| Formula | System | Functional | Remark | Result |
|---|---|---|---|---|
| non-crystalline Ga-Zn oxide of metal composition Ga:Zn = 1:2 | O atom (bonded to 1 Ga and 3 Zn; 3.48 Å from the defect) at an O vacancy holding two H (charge +2; as one H on metal and a hydroxyl; the missing O was bonded to 1 Ga and 3 Zn; nearest metals Zn at 1.7 Å, Zn at 2.0 Å, Zn at 2.9 Å, Ga at 3.0 Å and Zn at 3.1 Å) | HSE06 on r²SCAN geometries | such values missed their lab check; a learned potential made the glass; includes a lasting rearrangement of the glass | ¹⁷O quadrupolar coupling constant C_Q -3.05 MHz |
| zinc-blende ZnTe | Sb_Zn, charge +1 | PBEsol (partly with r²SCAN force constants) + T-matrix | not checked against measurements; the defect's scattering is probably a little low; a charged defect's resonance can depend on the cell's size; from a small supercell, whose images affect the defect strongly | lowest-lying phonon scattering resonance frequency, phase-shift derived, sharp or broad 0.98 THz |